Simulation summary

Crystal & Space group & Case & Method & Remark & Result \\
\hline
Cu2GaScS4 & I-42m & - & MACE-MPA-0 (machine-learned potential) & - & cell volume per atom 20.3 Å3/atom \\
Ga2Se3 & I41md & - & DFT (PBEsol) & without LO-TO splitting & maximum zone-center phonon frequency (no LO-TO splitting) 301 cm^-1 \\
Sr$_{3}$SeTe$_{2}$ & Immm, No. 71 & - & BLYP & - & reciprocal of the direction-averaged inverse hole effective mass 0.402 m_0 \\
Ba$_{2}$AgCuP$_{2}$ & P$\bar{6}$m2, No. 187 & - & DFT (PBEsol) & - & density of electronic states g(E) within roughly 0.2 eV on either side of the Fermi level 0.122 states/eV per atom; isotropic shear modulus μ (Hill approximation) 34.76 GPa; VRH-averaged elastic modulus E 87.98 GPa; second-order elastic constant C$_{11}$ 117.1 GPa; second-order elastic constant C$_{12}$ 40.12 GPa; second-order elastic constant C$_{13}$ 41.60 GPa \\
Ir2PtNi & I-4m2 & - & DFT (PBEsol) & - & cell volume per atom 13.4 Å3/atom \\
half-Heusler HfPtGe & F$\bar{4}$3m, No. 216 & +2.4% uniaxial strain along [001] & PET-OMAD-S (machine-learned potential) & - & cell volume per atom 19.1 Å3/atom \\
Ba$_{4}$SnSiO$_{8}$ & Pm, No. 6 & - & MACE-MPA-0 (machine-learned potential) & doubtful: the cell and its end members may not have kept one structure & excess enthalpy over a mechanical mixture of P21/m Ba$_{2}$SiO$_{4}$ and P21/m Ba$_{2}$SnO$_{4}$ 23.07 meV atom⁻¹ \\
ordered Ge$_{0.25}$Si$_{0.75}$ & P3m1, No. 156 & -2.4% biaxial strain in the (0001) plane & Tersoff (force field) & - & strain energy 15.94 meV atom⁻¹; average in-plane stress (tensile positive) -5.292 GPa \\
InGaSSe2 & Cc & - & SevenNet-l3i5 (machine-learned potential) & - & bulk modulus B$_{0}$ 17 GPa \\
Cs$_{2}$LiTlCl$_{6}$ & Fm$\bar{3}$m, No. 225 & +1.5% biaxial strain in the (001) plane & r2SCAN+D3(BJ)-ATM & - & cell volume per atom 28.4 Å3/atom \\
MoTeS$_{4}$ & P2/m, No. 10 & +3% biaxial strain in the (100) plane & r2SCAN+rVV10 & - & computed band gap 0.00 eV \\
Sr$_{3}$CaZn$_{2}$N$_{3}$Cl$_{3}$ & Cm, No. 8 & - & PET-MAD-S 1.6+D3(BJ) (machine-learned potential) & - & S-wave velocity of the polycrystalline material 2.679 km/s; θ$_{D}$^el 330.8 K \\